Simulation summary

- CO adsorbed on Si(100)-(2×1) with one NH2 and one H per dimer, all NH2 on the same side of the row, coverage 0.85 per nm², reacted: CH2NO (with NH2 from the surface, on Si): ωB97M-V//r²SCAN+rVV10 (remark: not checked against measurements; other products may be lower) reactive adsorption energy from the gas (negative if exothermic) -0.41 eV
- elementary step Al(C2H5)2I* + * → Al(C2H5)I* + C2H5* on Al-terminated Al3Ta(110): r²SCAN+rVV10//rev-vdW-DF2 (remark: this method puts whole depositions too far uphill) reaction energy (each species adsorbed separately) 0.32 eV
- monoclinic HfO2 (P21/c, No. 14), tungsten atom occupying a hafnium lattice site (W_Hf), charge 0, spin 1, about C1 symmetry, nucleus: Hf with 7 O at 2.05 to 2.24 Å, 3.42 Å from the atom with the most spin: DD-PBE0 on HSE06 geometries net spin on the atom (in its Voronoi cell) 0.004 electrons
- MoCl4 on Mo/N-terminated β-Mo2N(001): detailed balance with unit sticking on RPBE//rev-vdW-DF2 (remark: the same calculation in rev-vdW-DF2 missed its lab check on binding energies) log10 of the desorption rate constant in s⁻¹ (200 °C) -20.9, log10 of the desorption rate constant in s⁻¹ (300 °C) -14.0, log10 of the desorption rate constant in s⁻¹ (400 °C) -9.2